r2SCAN predicts that monoclinic Cu3In3O8 [No. 14] has a net magnetic moment μ of 0.00 μ_B/atom.
r2SCAN + spin-orbit coupling predicts that free carriers (electrons) in monoclinic IrBiAs [No. 14] (remark: The undoped crystal's own electrons and holes change the coefficient by 10 μV/K or more up to 10¹⁹ per cm³ at 300 K, up to 10¹⁹ at 600 K and up to 10²⁰ at 900 K, and the second set's often at heavier doping and lower temperature too. Those values, of which some even have their sign reversed, hang on the gap, and on giving electrons and holes the same relaxation time. r2SCAN usually makes a gap too narrow. HSE06 gives these bands a gap of 0.35 eV) has a (PF/τ)_max (300 K) of 7.4 ×10¹⁰ W/(m K² s), a (PF/τ)_max (600 K) of 23 ×10¹⁰ W/(m K² s) and a (PF/τ)_max (900 K) of 40 ×10¹⁰ W/(m K² s).
r2SCAN predicts that α-TiCr2 has an intraband plasma frequency Ωp of 4.2 eV, a r.m.s. band velocity at the Fermi level of 0.44 ×10⁶ m/s, a sum of the spin-up and spin-down DOS at the Fermi energy of 0.46 per eV per atom, an electron-phonon coupling parameter λep of 0.24, a transport electron-phonon coupling constant of 0.24 and a phonon energy at which the cumulative transport electron-phonon coupling reaches half its total of 31 meV.
HSE06 + spin-orbit coupling gives free carriers (electrons) in monoclinic K3VO2(SO4)2 [No. 4] (remark: The electrons are so heavy that they may hop rather than move in bands, which the calculation assumes) a Seebeck coefficient (1e+18 cm⁻³ doping, 900 K) of -866 uV/K, a Seebeck coefficient (1e+19 cm⁻³ doping, 900 K) of -667 uV/K, a Seebeck coefficient (1e+20 cm⁻³ doping, 900 K) of -469 uV/K and a Seebeck coefficient (1e+21 cm⁻³ doping, 900 K) of -270 uV/K.
HSE06 predicts that Sr2Ca(PO4)2 [R-3m] has an ε∞ of 2.90, a refractive index of 1.70, a n_max − n_min of 0.015, an electronic zero-frequency reflectivity R(0) of 0.068 and an electronic contribution to the polarizability of 14.9 Å³ per formula unit.
r2SCAN+U predicts that monoclinic Ba2CaCuFe2F14 [No. 15] has an E_hull of 0.0 meV per atom and a D_calc of 4.58 g cm⁻³.
r2SCAN + spin-orbit coupling predicts that holes in the valence band of monoclinic Ag2HgGeTe2S2 [No. 5] (remark: The undoped crystal's own electrons and holes change the coefficient by 10 μV/K or more up to 10¹⁹ per cm³ at 600 K and up to 10²⁰ at 900 K, and the second set's often at heavier doping and lower temperature too. Those values, of which some even have their sign reversed, hang on the gap, and on giving electrons and holes the same relaxation time. r2SCAN usually makes a gap too narrow. HSE06 gives these bands a gap of 0.75 eV) has a (PF/τ)_max (300 K) of 17 ×10¹⁰ W/(m K² s), a (PF/τ)_max (600 K) of 38 ×10¹⁰ W/(m K² s) and a (PF/τ)_max (900 K) of 52 ×10¹⁰ W/(m K² s).
HSE06 + spin-orbit coupling gives free carriers (electrons) in rhombohedral Bi3ScS6 [No. 148] a Seebeck coefficient (1e+18 cm⁻³ doping, 300 K) of -606 uV/K, a Seebeck coefficient (1e+19 cm⁻³ doping, 300 K) of -408 uV/K, a Seebeck coefficient (1e+20 cm⁻³ doping, 300 K) of -216 uV/K and a Seebeck coefficient (1e+21 cm⁻³ doping, 300 K) of -45 uV/K.
r2SCAN gives monoclinic Y3ONSe2 [No. 12] an E_hull of 2 meV per atom, a cohesive energy Ec of 6.16 eV/atom and a D_calc of 5.19 g cm⁻³.
r2SCAN gives tetragonal NiSi3P4 [No. 121] (T = 300 K) a lattice contribution to the thermal conductivity along a within one grain of size 100 nm of 18 W/mK, a phonon thermal conductivity in the b direction inside one 100 nm grain of 18 W/mK and an intragrain lattice thermal conductivity along c for a grain size of 100 nm of 14 W/mK.
r2SCAN gives tetragonal ordered Mg0.2Cd0.8O [No. 82] (T = 300 K) a frequency at 50% cumulative lattice thermal conductivity for 100 nm grains of 47 cm-1 and a frequency at 90% cumulative lattice thermal conductivity for 100 nm grains of 89 cm-1.
r2SCAN gives orthorhombic Ba2ZrO4 [No. 55] (remark: has imaginary modes) an ε∞ of 4.12, a refractive index of 2.03, a n_max − n_min of 0.069, an electronic zero-frequency reflectivity R(0) of 0.116, an electronic contribution to the polarizability of 14.5 Å³ per formula unit and a highest polar LO phonon frequency of 597 cm-1.